1. half a monolayer of O in threefold-hollow sites on W(110), 2×1, band of the rock of CH3 bonded to Si (the highest in wavenumber of 3 such; 3 modes per cell) at the reacting site after the step SiMe3(NMe2) → SiMe3* + NMe2*, 1.1 nm² cell: PBEsol (remark: such values missed their lab check in r2SCAN+rVV10; the product may have lower forms) intensity-weighted band center in the harmonic approximation 815 cm^-1
2. amorphous In-Ga-Zn oxide (In:Ga:Zn = 1:3:6), In atom (bonded to 5 O; 3.49 Å from the defect) at interstitial H (charge -1; as H on metal; nearest metals Zn at 1.7 Å, Zn at 1.7 Å, Ga at 2.9 Å, Zn at 3.1 Å and Ga at 3.4 Å): LAK on r²SCAN geometries (remark: such values missed their lab check, which had only other elements; a learned potential made the glass; usually not the lowest form at this charge) ¹¹⁵In quadrupolar coupling constant C_Q -152 MHz
3. gas-phase electron-impact dissociative ionization e + Y(OAc)3 → Y(OAc)2⁺ + OAc + 2e: PBE0-D3(BJ)//ωB97X-D3(BJ) (remark: not checked against measurements) reaction threshold energy from thermochemistry at 0 K 11.06 eV
4. amorphous InGaO_x (In/Ga = 1/1), Ga atom (with a share of the trapped electrons; neighbours O at 1.88, 1.96, 2.00 and 2.22 Å; nearest metal In at 2.86 Å; 1.57 Å from the defect) at an O vacancy with one H 2.1 Å away (charge -1; as H on metal; the missing O was bonded to 2 In and 1 Ga; the metals nearest to the vacant site are Ga at 1.6 Å, In at 2.0 Å, In at 2.2 Å, In at 3.7 Å and Ga at 3.7 Å): r2SCAN (remark: such values missed their lab check; a learned potential made the glass; it may ionize in a larger cell; metals trap two of the electrons, and in HSE06 such forms are almost never as stable as charge +1) ⁷¹Ga C_Q -19.5 MHz, electric field gradient asymmetry parameter 0.72